DFT results

Task: estimate the PBEsol result for Pt₃Ti [Pmmn].
Answer: computed band gap 0.00 eV

Task: estimate the PBEsol result for InAu₄Ba₂Si₃ [P4̄m2].
Answer: bulk modulus 86 GPa

Q: What does HSE06 give for Sn₃Cu₂Ni₂ [Amm2]?
A: The elastic Debye temperature is 279.6 K.

Q: What does HSE06 give for CdNi₂Sc₃ [P4/mmm]?
A: The computed band gap is 0.00 eV.

Q: What does r2SCAN give for TiCoCu [I4mm] (at 7.5 GPa)?
A: The net moment is 0.22 μB/atom.

Q: What does r2SCAN give for HgScCsF₆ [P312]?
A: The computed band gap is 3.97 eV.

Q: What does HSE06 give for AlIn₂P₂As [Cm]?
A: The computed smallest direct gap is 1.734 eV and the hole mass (harmonic mean over directions) is 0.230 m_e.

Task: estimate the PET-OMat-S (machine-learned potential) result for HfPbNa₂Se₄ [P2/m].
Answer: bulk modulus 36 GPa